formula & symmetry & method & computed VBM–CBM gap [eV] \\
\hline
NaLi2YP2 & P-3m1 & HSE06 & 1.1 \\